We ran HSE06 (partly with r2SCAN force constants) + T-matrix and Boltzmann transport on the N vacancy in wurtzite aluminium nitride in P63mc (N_defect = 1e20 cm^-3, charge state +1, free-carrier scattering omitted) (remark: the same calculation in r2SCAN missed its lab check on dopants that give free carriers; the defect's scattering is probably a little low; a lower structure may have been missed; this charge state may not be the stable one) and found that its lattice thermal conductivity perpendicular to the c axis at 300 K is 189 W/m-K and its lattice thermal conductivity along the c axis at 300 K is 173 W/m-K.
We ran HSE06 (partly with r2SCAN force constants) + T-matrix and Boltzmann transport on a Li dopant on a Ga site in IGZO in R3m (ordered cell, defect charge -2, defect density 1e20 cm⁻³, scattering by free carriers not included) (remark: the same calculation in r2SCAN missed its lab check on dopants that give free carriers; the defect's scattering is probably a little low; the real, disordered material conducts heat much less well) and found that its lattice thermal conductivity perpendicular to the c axis at 300 K is 24.0 W/m-K and its lattice thermal conductivity along the c axis at 300 K is 16.7 W/m-K.
When a H dopant on an O site in bromellite (beryllia) (defects of charge +1 at 1×10²⁰ cm⁻³, no scattering by free electrons or holes, mean over crystal directions) is calculated with HSE06 (partly with r2SCAN force constants) + T-matrix and Boltzmann transport (remark: the same calculation in r2SCAN missed its lab check on dopants that give free carriers), the lattice thermal conductivity at 300 K with defect scattering from the mass difference only is 303 W/m-K.
When a Co dopant on a C site in 4H-carborundum in P63mc (4H, C(k) site, q = +1, off-center Co (vacancy-interstitial-like), no phonon-carrier scattering, n_def = 1×10²⁰ cm⁻³, orientational average) is calculated with PBEsol (partly with r2SCAN force constants) + T-matrix and Boltzmann transport (remark: the same calculation in r2SCAN missed its lab check on dopants that give free carriers; from a small supercell, whose images affect the defect strongly; rough, as a distortion around the defect is nearly unstable), the lattice thermal conductivity at 300 K with defect scattering from the mass difference only is 220 W/m-K.
When a Ga dopant on a Ge site in rutile germanium oxide in P42/mnm (charge state -1, free-carrier scattering neglected, directionally averaged) is calculated with HSE06 (partly with r2SCAN force constants) + T-matrix and Boltzmann transport (remark: the same calculation in r2SCAN missed its lab check on dopants that give free carriers; the defect's scattering is probably a little low), the κL at 300 K with 1 × 10¹⁷ defects/cm³ is 52.5 W/m-K, the lattice thermal conductivity at 300 K for a defect concentration of 1 × 10¹⁸ cm⁻³ is 52.4 W/m-K, the lattice thermal conductivity κl (300 K, 1e19 defects/cm³) is 52.2 W/m-K, the lattice thermal conductivity κL (300 K, 1e20 defects/cm³) is 50.4 W/m-K and the 300 K lattice thermal conductivity at a defect density of 1E21 cm-3 is 40.3 W/m-K.
When substitutional Ru in diamond (carbon) (electrically neutral, 1x10^20 defects/cc) is calculated with HSE06 (partly with r2SCAN force constants) + T-matrix and Boltzmann transport (remark: the same calculation in r2SCAN missed its lab check; from a small supercell, whose images affect the defect strongly), the κL (300 K, boundary MFP 20 nm) is 64.8 W/m-K, the κL (300 K, boundary MFP 100 nm) is 181 W/m-K and the κL (300 K, boundary MFP 1000 nm) is 352 W/m-K.
We ran PBEsol (partly with r2SCAN force constants) + T-matrix and Boltzmann transport on a Co dopant on a Ga site in zinc-blende gallium(III) arsenide in F-43m (defect density 1e20 cm-3, -1 charge state, 3 unpaired spins, electron-phonon scattering not included) (remark: the same calculation in r2SCAN missed its lab check on dopants that give free carriers; the defect's scattering is probably a little low; leaves out scattering by the defect's spin or reorientation; the change in the bonds probably reaches beyond the atoms calculated) and found that its κL (300 K, boundary MFP 20 nm) is 5.74 W/m-K, its κL (300 K, boundary MFP 100 nm) is 12.2 W/m-K and its κL (300 K, boundary MFP 1000 nm) is 22.7 W/m-K.
When W on Ge's site in diamond-cubic Ge in Fd-3m (neutral, 2 unpaired electrons, 1e20 defects/cm³) is calculated with HSE06 (partly with r2SCAN force constants) + T-matrix and Boltzmann transport (remark: the same calculation in r2SCAN missed its lab check; leaves out scattering by the defect's spin or reorientation; from a small supercell, whose images affect the defect strongly), the lattice thermal conductivity at 300 K with defect scattering from the mass difference only is 45.0 W/m-K and the phonon thermal conductivity at 300 K with defect-induced force-constant changes but no mass difference is 46.1 W/m-K.